Task: estimate the Stillinger-Weber (force field) result for Zn6S5Se (space group P3m1) (ε_biax = +0.75% in the (0001) plane).
Answer: mean atomic volume 20.5 A^3/atom

Task: estimate the DFT (PBE) result for CrNbO4 (space group Cmmm) (+2.25% axial strain in the [010] direction).
Answer: mean atomic volume 11.2 A^3/atom

Task: estimate the DFT (r2SCAN) result for cristobalite-like BPO4 (under biaxial strain of +2.25% in the (001) plane, other dimensions fixed) (remark: without LO-TO splitting).
Answer: top zone-centre optical mode 1135 1/cm

Task: estimate the DFT (PBEsol) result for YMn6Sn6 (space group P6/mmm).
Answer: mean atomic volume 17.0 A^3/atom

Q: What does DFT (PBEsol) give for B1 VC?
A: The N(E) within ~0.2 eV of EF is 0.546 states/eV per atom, the average Fermi velocity is 4.791 10⁵ m/s, the Voigt–Reuss–Hill shear modulus is 229.9 GPa, the Young's modulus (Voigt–Reuss–Hill average) is 559.5 GPa, the elastic modulus C11 is 706.9 GPa and the elastic modulus C12 is 140.4 GPa.
Measurements on it find a shear modulus of 159 GPa and a Young's modulus of 414 GPa (293 K).

Task: estimate the PET-MAD-S 1.6+D3(BJ) (machine-learned potential) result for ordered Hg0.5Zn0.5S (space group R3m) (pressurized to 2 GPa) (remark: without LO-TO splitting).
Answer: top zone-centre optical mode 343 1/cm

Task: estimate the SevenNet-l3i5 (machine-learned potential) result for InGaAl2O6 (space group R3) (+1.2% axial strain in the [0001] direction).
Answer: mean atomic volume 10.1 A^3/atom

Q: What does DFT (r2SCAN) give for NaLiNb2O6 (space group R3)?
A: The computed Eg^dir is 3.644 eV.